First-principles data

Calculations on Ru-on-Ru(0001) thermal ALD (CpRu(CO)2Et → O₂ → CH₃OH) (doses: 10 Pa for 2 s then 100 Pa for 10 s then 100 Pa for 10 s, with 5 s purges) with a mean-field microkinetic model on rev-vdW-DF2 (worse than guessing on published processes) (remark: this model missed its lab check; the model has no sink for the precursor's carbon, so any that stays limits growth; no growth of Ru, with solid C favoured; that may be false, as this functional puts deposition too far uphill) yield a net Ru deposition per ALD cycle at 200 °C of 0.00 atoms/nm².